Calculated properties

According to r²SCAN, the (010) surface of TaIr5 (space group Cmmm) (11.6 Å film) has a computed band gap of 0.00 eV.
At the HSE06 level, a neutral Zn-on-Cd antisite in CdZn2SSe2 (space group I-4m2) (30-atom cell) shows a computed largest gap near EF of 2.173 eV and a computed energy gap between occupied and unoccupied states of 2.173 eV.
At the HSE06 level, the point defect Ni_{Hf} in rock-salt HfC (space group Fm-3m) (1 in 16) shows a substitution energy E_sub of 6.22 eV.
According to vdW-DF3-opt1, Sr2InGa3S8 (space group P222) (remark: doubtful: it includes the strain energy of another functional's geometry) has a SrIn2S4–SrGa2S4 mixing energy (I422 endmembers as reference) of 7.774 meV atom⁻¹.
At the LDA level, the point defect W_{Sc} in MgSc2Al9 (space group P4/mmm) (1 in 8) shows an electronic DOS in a window of about ±0.4 eV centered on the Fermi energy of 0.413 states/eV per atom.
According to LDA, stannite-type Cu2CdSiTe4(100) (9.1 Å film) (remark: doubtful: it includes the strain energy of another functional's geometry) has a surface energy of 0.82 J/m2.
At the r²SCAN level, La2CoAlO6 (space group R-3) shows a conduction-band effective mass of 1.31 m₀.
According to r²SCAN, Cs2OsCl5Br (space group I4mm) has an enthalpy of formation of -1.45 eV atom⁻¹.